Computed values

TaSn₄S₈Se₂ [P3m1] was studied in DFT-LDA, where its theoretical energy band gap equals 0.00 eV.

Within DD-r²SCANH, C₁₀H₄N₂S₂ [P1̄] ((010)-plane biaxial strain: +1%) is found to have a theoretical energy band gap of 3.75 eV.

Within HSE06+D3, Bi4Te4SeS [P2/m] (-2.25% uniaxial strain along [010], other dimensions held) is found to have a theoretical energy band gap of 0.72 eV.

Within sX-LDA, Li₂Pb₂Se₃ [C2/m] is found to have a theoretical energy band gap of 0.65 eV.

Within WC, Au3Sn [I4/mmm] is found to have a theoretical energy band gap of 0.00 eV.

Within HSE, Lu₂NBi [P4/nmm] (under an applied pressure of 8 GPa) is found to have a theoretical energy band gap of 0.00 eV.

Within DFT-LDA, Nb₅Cr [Cmmm] is found to have a theoretical energy band gap of 0.00 eV.

rutile vanadium dioxide (two-up, two-down spin sequence) was studied in DFT-LDA, where its theoretical energy band gap equals 0.00 eV. Experimentally, VO2 (phase not stated) has a band gap of 0.6 eV (approximate value).

Within HSE, Mg₄RhPd₂Ag [R3̄m] is found to have a theoretical energy band gap of 0.00 eV.

Within r²SCAN, La₄AgZn₂Al [C2/m] (C2/m-ordered) is found to have a theoretical energy band gap of 0.00 eV.

Within QSGW, SbSeBr [P63mc] (on the lattice of SbSeCl) is found to have a theoretical energy band gap of 1.61 eV. Measurements on unstrained SbSeBr (SbSI type, Pnma) find a band gap of 1.84 eV.

Within HSE, Cs2InH4F [P4/mmm] is found to have a theoretical energy band gap of 2.04 eV.

ZrScC₄ [P6/mmm] was studied in BEEF-vdW, where its theoretical energy band gap equals 0.00 eV.

InGa₆As₆Sb [R3m] (under an applied pressure of 8 GPa) was studied in HSE, where its theoretical energy band gap equals 0.90 eV.

Within evGW0@r²SCAN, chlorine (Cl) [Cmce] (under an applied pressure of 6 GPa) is found to have a theoretical energy band gap of 5.32 eV.

Within GGA-PBEsol, Hf₅Au [C2/m] (constrained to the Nb₅Au lattice) is found to have a theoretical energy band gap of 0.00 eV.